Simulation summary

Compound & Space group & System & Method & Remark & Result \\
\hline
Cu$_{2}$S$_{2}$SiTe$_{2}$Zn & C2 & (001) in-plane biaxial strain of +0.75% & DD-r2SCANH & - & calculated smallest direct gap 1.835 eV \\
gahnite (Al$_{2}$O$_{4}$Zn) & - & ε = -2.25% along [110], all other strain components zero & GGA-PBEsol & - & strain energy per atom 5.610 meV/atom; uniaxial stress (tension positive) -8.582 GPa \\
BaCO$_{3}$ & R3m & (0001) in-plane biaxial strain of -0.5% & rev-vdW-DF2 & - & strain energy per atom 0.253 meV/atom; mean in-plane normal stress in the tension-positive convention -0.487 GPa \\
AlO$_{4}$Sb & Cmmm & - & PET-MAD-S 1.6+D3(BJ) (machine-learned potential) & - & isotropic average of the lattice thermal conductivity tensor at 300 K 44.73 W m-1 K-1; mean κ$_{lat}$ of the monoisotopic crystal at T = 300 K 45.20 W m-1 K-1 \\
Be$_{4}$HgSe$_{4}$Te & Imm2 & - & PET-OMAD-S (machine-learned potential) & - & frequency of the lowest Γ-point optical mode (negative values denote imaginary frequencies) 32.63 cm⁻¹ \\
AuIrTi$_{4}$ & P4/mmm & - & HSE & - & calculated band gap E$_{g}$ 0.0 eV \\
Ca4SnTe5 & I4/mmm & - & MACE-MPA-0 (machine-learned potential) & - & frequency of the lowest Γ-point optical mode (negative values denote imaginary frequencies) 14.63 cm⁻¹ \\
LiSr2AuO4 & P4/mmm & - & GGA-PBEsol & - & K$_{0}$ 97 GPa \\
F$_{6}$GeMn & P$\bar{1}$ & - & GW (G0W0@r2SCAN) & - & calculated band gap E$_{g}$ 6.5 eV \\
Br$_{5}$ClInLi$_{2}$Rb & P1 & - & GGA-PBEsol & - & electron effective mass m* 0.63 m0 \\
RbAgO2 & Pmmm & - & SevenNet-l3i5+D3(BJ) (machine-learned potential) & - & mean atomic volume 18 Å^3/atom \\
Br$_{2}$Cl$_{2}$Cs$_{2}$I$_{2}$Sn & Fmmm & - & LDA & - & electron effective mass m* 0.26 m0 \\
AuCl$_{2}$Cs$_{3}$ & I4/mmm & - & PET-MAD-S 1.6+D3(BJ) (machine-learned potential) & - & frequency of the lowest Γ-point optical mode (negative values denote imaginary frequencies) 21.41 cm⁻¹ \\
Cs2PbZn2Se4 & C2/m & - & MACE-MPA-0+D3(BJ) (machine-learned potential) & - & K$_{0}$ 28 GPa \\
Li3Hf2ZrSe6 & P-31m & - & PET-OMAD-S (machine-learned potential) & - & modulus of rigidity (Hill average) 35.33 GPa; aggregate Young's modulus Y (VRH) 86.75 GPa; maximum phonon frequency at Γ (simulation cell) 318.9 cm⁻¹; E$_{mix}$ (ref. LiZrSe$_{2}$ and LiHfSe$_{2}$, both P$\bar{3}$m1) -1.270 meV/atom; ν$_{H}$ 0.228; polycrystalline longitudinal sound velocity 3.839 km s⁻¹ \\
BaHN & I4mm & - & r²SCAN & without LO-TO splitting & highest optical phonon frequency at Γ 3274 cm⁻¹ \\
Ir$_{10}$MnRe & C2/m & - & GGA-PBEsol & doubtful: it relaxed to a cell whose proportions differ from the given one's by over 8% & heat of formation -0.1 eV/atom \\
CdNZr$_{2}$ & R3m & - & GGA-PBEsol & - & density of states within about 0.2 eV of the Fermi energy 0.568 states/eV per atom; Fermi velocity averaged over the Fermi surface 3.516 10⁵ m/s; modulus of rigidity (Hill average) 66.27 GPa; aggregate Young's modulus Y (VRH) 169.5 GPa; single-crystal elastic constant C11 232.3 GPa; single-crystal elastic constant C12 75.88 GPa \\
CsNdS$_{2}$ & P6$_{3}$/mmc & at p = 2 GPa & GGA-PBEsol & - & total magnetic moment per atom 0.8 μB/atom \\
CdKNaTe$_{2}$ & I$\bar{4}$m2 & - & r²SCAN & - & a-axis length 4.708 Å; c lattice constant 15.36 Å; mass per unit volume 4.190 g/cm³; mean distance to the closest neighbouring atom 3.146 Å \\
Au$_{2}$S$_{4}$SnZn & I$\bar{4}$2m & - & optB88-vdW & - & mean atomic volume 23 Å^3/atom \\
CoMo$_{2}$ & I4/mcm & - & r²SCAN & - & density of states within about 0.2 eV of the Fermi energy 0.983 states/eV per atom \\
AuGaSrZn & R3m & - & r²SCAN & - & heat of formation -0.5 eV/atom \\
Ga$_{2}$La$_{4}$O & I4/mmm & - & LDA & - & density of states within about 0.2 eV of the Fermi energy 0.828 states/eV per atom \\